DFT results

When an O atom (neighbours Ga at 1.96 Å (which has 4 O), In at 2.22 Å (5 O), In at 2.27 Å (5 O), In at 2.30 Å (6 O); 2.42 Å from the defect) at an O vacancy (charge +2; the missing O was bonded to 4 In; nearest metals In at 2.2 Å, In at 2.4 Å, In at 2.6 Å, Ga at 2.7 Å and In at 2.8 Å) in amorphous 2:3:1 indium-gallium-zinc oxide (convolved with a 1 eV broadening function, energies calibrated on the observed peak of ZnO) is calculated with LAK with a full core hole on r²SCAN geometries (remark: not checked against measurements; a learned potential made the glass), the maximum cross-section σ<sub>max</sub> of the 1st of 4 O K-edge absorption peaks is 1.60 Mb, the oxygen K-edge photoabsorption cross section at peak 2 of 4 is 0.59 Mb, the O K-edge XAS peak height (absolute cross section, 3rd of 4 peaks) is 0.44 Mb and the maximum cross-section of the 4th of 4 peaks in the O K-edge absorption spectrum is 0.46 Mb. When W_Al at the (111) CTB in ScAl<sub>3</sub> in Pm-3m (mirror twin) is calculated with r²SCAN (VASP), the relaxation volume far from the fault is 2.6 Å3.